In2GaAsSb2 (space group P3m1), ε_biax = -1.5% in the (0001) plane by r2SCAN -> a 4.366 Å, c 21.94 Å, D_calc 5.666 g/cc, nearest-neighbor distance averaged over all atoms 2.668 Å, shortest center-to-vertex distance in the In coordination polyhedron 2.632 Å, maximum first-shell bond length around indium 2.844 Å
YPd3Ga4 (space group P4/mmm) by LDA (remark: doubtful: it includes the strain energy of another functional's geometry) -> formation energy from the elements -0.65 eV per atom
Zr4O (space group Pm-3m) by TM -> formation energy from the elements -1.18 eV per atom
Mo3Cu (space group Pm-3n), at the lattice parameters of Mo3Al by r2SCAN -> nearest-neighbor distance averaged over all atoms 2.546 Å, average distance from the Cu site to its 12 nearest neighbors 2.765 Å
Ti5VC3 (space group P31m) by HSE06 -> formation energy from the elements -0.71 eV per atom
LaOsSi3 (space group I4mm), ε_biax = -2% in the (001) plane by PET-OMat-S (machine-learned potential) (remark: without LO-TO splitting) -> highest optical phonon frequency at Γ 401 cm⁻¹
MgRhF6 (space group R-3) by PBEsol -> net magnetization 0.12 μB per atom
BaAgGe (space group P4/nmm) by HSEsol -> mean atomic volume 27.0 Å3/atom
Ta2NbSi2 (space group P4/mbm) by PET-OMat-S (machine-learned potential) -> mean atomic volume 16.0 Å3/atom
CrAl2ScN (space group P4/mmm) by PET-OMat-S (machine-learned potential) -> G_VRH 34.42 GPa, Hill-averaged Young's modulus 93.03 GPa, elastic tensor component C11 121.8 GPa, elastic tensor component C12 78.36 GPa, elastic tensor component C13 84.72 GPa, elastic tensor component C33 250.4 GPa
Nb3MoS5Se3 (space group P3m1) by HSE06+D3(BJ) -> calculated band gap E_g 0.00 eV
wurtzite BeO (space group P63mc), +6.75% shear strain between [1-100] and [11-20] by PBEsol -> strain energy per atom 15.22 meV atom⁻¹, shear stress 10.46 GPa